DFT (PBE) run on MnRuAs (space group P6̄2m, no. 189) finished: calculated energy band gap = 0.00 eV
HSE06 hybrid DFT run on Ce₄BiO₄Cl (space group Cmmm, no. 65) finished: calculated energy band gap = 1.89 eV
HSE06 hybrid DFT run on Na3BAs2 (space group Ibam) finished: calculated energy band gap = 1.78 eV
r2SCAN meta-GGA run on NaSb3O8 (space group P-62m) finished: calculated energy band gap = 0.00 eV